Q: What does PBEsol ΔSCF on r²SCAN+rVV10 geometries give for a surface Mo atom (bonded to 10 Mo, and to Br of the adsorbate; level with the adsorbate-free surface's top heavy atom; one of 6 alike) beside reacted Br2 (split into 2 × Br (on Mo)) on adsorbate-free Mo(110) (adsorbed at an areal density of 0.89/nm²) (remark: other products may be lower)?
A: The Mo 3d5/2 binding energy (referenced to the Fermi level, calibrated to one measured line) is 227.71 eV and the Mo 3d5/2 binding energy shift relative to the substrate peak is -0.19 eV.